Within r²SCAN+rVV10, the reaction CH3* + H* → CH4(g) (recombinative desorption) at the two atoms of one dimer (Ge-CH3 and Ge-H) on 2×1-reconstructed Si(001) with all other surface sites terminated by Cl (2.36 nm² surface cell) (remark: its k-points omit Γ, so the gap may be too wide) is found to have an E_HOMO − E_vac of the slab before the reaction step of -6.21 eV, an E_LUMO of the slab vs. vacuum (before the step) of -4.36 eV and a vacuum-aligned highest occupied eigenvalue of the slab in the final state without any gas-phase product of -6.20 eV.
The etch step CHF3(g) → CHF2 (on 1 N) + F (on 1 Si), with the surface's N-Si parted (CHF3 breaking its C-F bond) on β-Si3N4(10-10) surface without terminating groups (1.32 nm² supercell) was studied in r²SCAN+rVV10, where its E_HOMO − E_vac of the slab before reaction equals -5.13 eV, its energy of the lowest unoccupied state of the initial slab, referenced to vacuum equals -3.27 eV and its dipole change Δμ per cell along the outward surface normal (adsorbed-product state minus starting surface) equals -0.05 e Å.
anatase TiO2(101) following replacement of oxygen by chlorine on the bare surface, 3.4 O/nm² removed and 2 Cl added per O (surface unit cell of 1.16 nm²) was studied in r²SCAN+rVV10, where its valence band maximum of the slab relative to vacuum equals -8.40 eV and its lowest empty electronic level of the slab, measured from vacuum equals -6.18 eV.
The etch step (*Si)2(*SiH)SiI + HI(g) → (*Si)2SiI2 + *SiH2 (HI breaking the Si-Si dimer bond) on Si(100)-(2×1), with one H on each dimer atom (1.18 nm² cell) was studied in r²SCAN+rVV10 (remark: its k-points omit Γ, so the gap may be too wide), where its E_HOMO − E_vac of the slab before reaction equals -5.44 eV, its energy of the lowest unoccupied state of the initial slab, referenced to vacuum equals -3.76 eV, its vacuum-aligned highest occupied level of the product slab, free of gaseous products equals -5.34 eV and its E_LUMO − E_vac of the slab (after the step, any gaseous product desorbed) equals -3.60 eV.
HCl-dosed hydroxylated m-HfO2(001), 7.6 bridging OH/nm² before dosing and 1.9 HCl/nm² adsorbed (surface unit cell of 1.05 nm²) was studied in r²SCAN+rVV10, where its valence band maximum of the slab relative to vacuum equals -7.29 eV and its lowest empty electronic level of the slab, measured from vacuum equals -2.78 eV.
An inhibitor layer of acetylacetone (enol) (bound by Hacac + OH* → C5H7O2* + H2O) on Cu2O(100) with a bridging OH density of 5.6 nm⁻², as a model of the native oxide on Cu (supercell area 1.43 nm², surface density 0.7 molecules per nm²) was studied in r²SCAN+rVV10, where its highest occupied level of the slab relative to vacuum equals -3.83 eV and its energy of the slab's lowest empty electronic level with the vacuum level at zero equals -2.71 eV.
Within r²SCAN+rVV10, the etch step (*NH)2(*O)Si(OH) + H2O(g) → (*NH)(*O)Si(OH)2 + *NH2 (H2O breaking the Si-N back bond) on amorphous Si2N2O with 1.7 NH2, 3.4 OH and 3.4 NH per nm² (at the Si that starts bonded to O at 1.62, O at 1.66, N at 1.70 and N at 1.73 Å, whose 1.73 Å bond breaks, 1.18 nm² cell) (remark: one patch of a glass that a learned potential made; one site of one small amorphous model; the surface is metastable, as it has a lower form) is found to have an E_HOMO − E_vac of the slab before reaction of -5.58 eV and an energy of the lowest unoccupied state of the initial slab, referenced to vacuum of -1.15 eV.
Within r²SCAN+rVV10, the etch step (*O)2SnF2 + HCl(g) → (*O)SnClF2 + *OH (HCl breaking the Sn-O back bond; once the site has reacted with 1 HF; Sn in place of the reacting Si atom; the site also has a dative bond to *OH) on α-cristobalite SiO2(101) at a single-silanol coverage of 4.9 groups/nm² (1.63 nm² supercell) is found to have an E_HOMO − E_vac of the slab before reaction of -8.36 eV and an energy of the lowest unoccupied state of the initial slab, referenced to vacuum of -3.52 eV.
The etch step (*Ge)2GeF2 + HF(g) + H2O(g) → (*Ge)GeF3 + *GeH + H2O(g) (HF breaking the Ge-Ge back bond, with H2O as the proton's relay; once the site has reacted with 1 HF) on Ge(100)-(2×1), with one H on each dimer atom (1.28 nm² cell) was studied in r²SCAN+rVV10 (remark: its k-points omit Γ, so the gap may be too wide), where its E_HOMO − E_vac of the slab before reaction equals -5.26 eV, its energy of the lowest unoccupied state of the initial slab, referenced to vacuum equals -3.79 eV and its vacuum-aligned highest occupied level of the product slab, free of gaseous products equals -5.47 eV.
A neutral Sn atom on C's site in H-covered diamond(111) (0.88 nm² surface cell) was studied in r²SCAN+rVV10 (remark: includes a rearrangement of the surface; its k-points omit Γ, so the gap may be too wide), where its highest occupied level of the slab (with Sn in the top atomic layer, relative to vacuum) equals -3.27 eV, its lowest unoccupied level of the slab (with Sn in the top atomic layer, relative to vacuum) equals -0.56 eV, its highest occupied level of the slab (with Sn in the second atomic layer, relative to vacuum) equals -3.48 eV and its lowest unoccupied level of the slab (with Sn in the second atomic layer, relative to vacuum) equals -0.55 eV.
initially bare wurtzite ZnO(10-10), after replacing 3.0 O per nm² by 2 Br each (1.34 nm² cell) was studied in r²SCAN+rVV10 (remark: a rebuilt layer, which a real surface needn't reach), where its valence band maximum of the slab relative to vacuum equals -6.54 eV and its lowest empty electronic level of the slab, measured from vacuum equals -5.15 eV.
Within r²SCAN+rVV10, the etch step HF(g) → F (on 1 Zr) + H (on 1 O) (HF splitting its H-F bond, starting over Zr and O) on fluorinated monoclinic ZrO2(-111), with 18.0 F per nm² (1.33 nm² cell) (remark: the surface is metastable, as it has a lower form) is found to have an E_HOMO − E_vac of the slab before reaction of -9.63 eV, an energy of the lowest unoccupied state of the initial slab, referenced to vacuum of -4.92 eV and a change in surface-normal dipole per cell at the TS vs. the pre-reaction surface (outward positive) of -0.14 e Å.
Within HSE06//r²SCAN+rVV10, monolayer MoS2 (surface unit cell of 1.40 nm²) is found to have a valence band maximum of the slab relative to vacuum of -6.38 eV and a lowest empty electronic level of the slab, measured from vacuum of -4.23 eV.
Within r²SCAN+rVV10, hydroxylated α-Al2O3(0001), with 15.3 bridging OH per nm², after replacing 15.3 OH per nm² by F (1.37 nm² cell) is found to have a valence band maximum of the slab relative to vacuum of -9.02 eV and a lowest empty electronic level of the slab, measured from vacuum of -3.53 eV.
Within r²SCAN+rVV10, the reaction Sb (adatom) + P (top layer) → Sb (top layer) + P (adatom) (incorporation of an adatom) on clean InP(110) slab (1.47 nm² surface cell) (remark: includes a rearrangement of the surface; its k-points omit Γ, so the gap may be too wide) is found to have a highest occupied level of the slab (with Sb in the top layer, and the P atom that it displaced as an adatom nearby, relative to vacuum) of -5.39 eV and a lowest unoccupied level of the slab (with Sb in the top layer, and the P atom that it displaced as an adatom nearby, relative to vacuum) of -4.42 eV.